Simulation summary

FE PbTiO3 (tetragonal, P4mm, (001) orientation) between the Rh-terminated faces of two RhAl(001) electrodes shorted together, 17 cation planes thick, ending in PbO, CsCl-type RhAl strained to fit the film, abrupt single-domain model, at the interface that the polarization points toward by r2SCAN+rVV10 (remark: not checked against measurements; the electrode is strained by up to 7.8%) => 2D density of Pb(film)···Rh(electrode) close contacts 6.6 per nm², d_min(Pb_film–Rh_electrode) 2.63 Å, mean contact distance between the film's lead and the electrode's rhodium atoms 2.63 Å